Simulation summary

We ran hybrid DFT (HSE06) on VBiO4 [#60] and found that its E_form is -2.0 eV/atom. When ZnRh2Y2 [#71] is calculated with DFT (PBEsol), the E_form is -0.8 eV/atom. We ran hybrid DFT (HSE06) on Y2Mg [#63] (remark: doubtful: it includes the strain energy of another functional's geometry) and found that its E_form is -0.1 eV/atom. We ran DFT (PBEsol) on La8Sb5S3 [#166] and found that its E_form is -1.6 eV/atom.